DFT results

Ga6Te4SeS (Cm, No. 8); r2SCAN+D3(BJ); electron effective mass: 0.34 m_e